Computed values

With HSE12, we obtain for a (10-10) slab of NbTi2C3 (niobium titanium carbide) (P-3m1) (film 5.3 angstroms in thickness) a calculated energy gap of 0.00 eV.
With r²SCAN+D3(BJ)-ATM, we obtain for a (10-11) slab of Y4Ir2Pd intermetallic (R-3m) (film 12.3 angstroms in thickness) a calculated energy gap of 0.00 eV.
With PBEsol+DMFT, we obtain for Ti3InAl4N8 (titanium indium aluminum nitride) (P3m1) a calculated energy gap of 0.00 eV.
Calculations on CaScTaIr2 (I-4m2) with DFT-HSE06 yield a calculated energy gap of 0.00 eV.
In experiments on Ag (phase not stated), the band gap is 0 eV (a metal, no gap). With r²SCAN+D3(BJ)-ATM, we obtain for Ag (Cmcm) a calculated energy gap of 0.00 eV.
In the lab, bulk PdPS (Pbcn) shows a band gap of 1.4 eV (single crystal, 300 to 450 K, thermal gap, twice the activation energy, resistivity vs temperature). With DFT (LDA), we obtain for the PdPS(0 0 1) surface (P2_13) (film 5.8 angstroms in thickness) a calculated energy gap of 0.00 eV.
Calculations on a (101)-oriented film of AuCu8 intermetallic (slab thickness ca. 10 Å, Miller indices {311} referred to the underlying cubic lattice) with DFT-r2SCAN yield a calculated energy gap of 0.00 eV.
Calculations on a (11-20) slab of Mg2NiO3 (magnesium nickel oxide) (P-3m1) (film 7.5 angstroms in thickness) with PBEsol+DMFT yield a calculated energy gap of 3.40 eV.
Calculations on a (11-20) slab of Sc2ZrO (scandium zirconium oxide) (P6_3/mmc) (film 6.3 angstroms in thickness) with HISS yield a calculated energy gap of 0.00 eV.
With DFT (LDA), we obtain for the (110) surface of Y3ScAg2 (P4/mmm) (10.0 Å film) a calculated energy gap of 0.00 eV.
Calculations on Ti4Ru5Ga intermetallic (P4/mmm) with DFT-HSE06 yield a calculated energy gap of 0.00 eV.
Calculations on the (010) surface of La5RuSn2 (Pbam) (18.7 Å film) with HSE12s yield a calculated energy gap of 0.00 eV.
In the lab, bulk Ni3Al (Cu3Au type, Pm-3m) shows a band gap of 0 eV (a metal, no gap). Calculations on a (1 0 0) slab of Ni3Al intermetallic (Pmmn) (film 8.1 angstroms in thickness) with HSE12s yield a calculated energy gap of 0.00 eV.
With DFT-HSE06, we obtain for AlGeO3 (P-31m) a calculated energy gap of 5.03 eV.
Calculations on a (0 1 0) slab of Ag2Te3 (silver telluride) (Immm) (film 8.7 angstroms in thickness) with HISS yield a calculated energy gap of 0.00 eV.
Calculations on a (0 1 0) slab of TiIrO4 (titanium iridium oxide) (Pmn2_1) (film 9.1 angstroms in thickness) with DFT-PBEsol yield a calculated energy gap of 0.00 eV.
Calculations on Ca2NbN3 (calcium niobium nitride) (C2/c) with DFT-HSE06 yield a calculated energy gap of 2.10 eV.
Calculations on the (110) surface of Si2CGe (Fmm2) (4.9 Å film) with DFT-HSE06 yield a calculated energy gap of 0.61 eV.
Calculations on the (101) surface of Fe6Co2N (I4/mmm) (8.2 Å film) with DFT-HSE06 yield a calculated energy gap of 0.00 eV.
With DFT-HSE06, we obtain for Rb3TcO4 (rubidium technetium oxide) (I-42m) a calculated energy gap of 2.26 eV.
With DFT-r2SCAN, we obtain for a (1 0 0) slab of Mn3Ni intermetallic (I4/mmm) (film 3.5 angstroms in thickness) a calculated energy gap of 0.00 eV.
With HISS+SOC, we obtain for Sr2AuSb (strontium gold antimonide) (Fm-3m) a calculated energy gap of 0.78 eV.
Calculations on CuSbSF2 (Cmcm) with vdW-DF-cx (remark: doubtful: it relaxed to a cell whose proportions differ from the given one's by over 8%) yield a calculated energy gap of 1.75 eV.
With mBEEF, we obtain for ZrPdHg2 intermetallic (P4/mmm) a calculated energy gap of 0.00 eV.